Computed values

Compound  Space group  Method  Remark  Formation energy [eV/atom]
AuIn2Sn2Sb  No. 160  TPSS  doubtful: it includes the strain energy of another functional's geometry  -0.01